Task: estimate the DFT (r2SCAN) result for Au3Ga2Bi (space group Pmmn).
Answer: Fermi-level DOS projected onto Au 5d orbitals (per eV per Au atom) 0.083, Fermi-level DOS projected onto Ga 4s orbitals (per eV per Ga atom) 0.073, Fermi-level DOS projected onto Ga 4p orbitals (per eV per Ga atom) 0.27, Fermi-level DOS projected onto Bi 6s orbitals (per eV per Bi atom) 0.020 and Fermi-level DOS projected onto Bi 6p orbitals (per eV per Bi atom) 0.60

Task: estimate the DFT (r2SCAN) result for YZr4Zn5 (space group P4/mmm).
Answer: Fermi-level DOS projected onto Y 4d orbitals (per eV per Y atom) 1.03, Fermi-level DOS projected onto Zr 4d orbitals (per eV per Zr atom) 0.61 and Fermi-level DOS projected onto Zn 3d orbitals (per eV per Zn atom) 0.010

Task: estimate the DFT (r2SCAN) result for Y2Au2Sn (space group P42/mnm).
Answer: Fermi-level DOS projected onto Y 4d orbitals (per eV per Y atom) 0.46, Fermi-level DOS projected onto Au 5d orbitals (per eV per Au atom) 0.037, Fermi-level DOS projected onto Sn 5s orbitals (per eV per Sn atom) 0.028 and Fermi-level DOS projected onto Sn 5p orbitals (per eV per Sn atom) 0.27

Task: estimate the DFT (r2SCAN) result for CoZnSn (space group P21/m).
Answer: Fermi-level DOS projected onto Co 3d orbitals (per eV per Co atom) 0.60, Fermi-level DOS projected onto Zn 3d orbitals (per eV per Zn atom) 0.010, Fermi-level DOS projected onto Sn 5s orbitals (per eV per Sn atom) 0.044 and Fermi-level DOS projected onto Sn 5p orbitals (per eV per Sn atom) 0.32

Task: estimate the r2SCAN+rVV10 result for LuHCl (space group R-3m).
Answer: Fermi-level DOS projected onto Lu 5d orbitals (per eV per Lu atom) 0.39, Fermi-level DOS projected onto Lu 4f orbitals (per eV per Lu atom) 0.001, Fermi-level DOS projected onto H 1s orbitals (per eV per H atom) 0.001 and Fermi-level DOS projected onto Cl 3p orbitals (per eV per Cl atom) 0.009

Q: What does DFT (r2SCAN) give for MgTi2Pt3 (space group Cmmm)?
A: The Fermi-level DOS projected onto Ti 3d orbitals (per eV per Ti atom) is 1.02 and the Fermi-level DOS projected onto Pt 5d orbitals (per eV per Pt atom) is 0.25.

Q: What does DFT (r2SCAN) give for VCo2Pd (space group R-3m)?
A: The Fermi-level DOS projected onto V 3d orbitals (per eV per V atom) is 0.66, the Fermi-level DOS projected onto Co 3d orbitals (per eV per Co atom) is 0.54 and the Fermi-level DOS projected onto Pd 4d orbitals (per eV per Pd atom) is 0.27.

Q: What does DFT (r2SCAN) give for Na3PdAs3 (space group C2/m)?
A: The Fermi-level DOS projected onto Pd 4d orbitals (per eV per Pd atom) is 0.44, the Fermi-level DOS projected onto As 4s orbitals (per eV per As atom) is 0.019 and the Fermi-level DOS projected onto As 4p orbitals (per eV per As atom) is 0.49.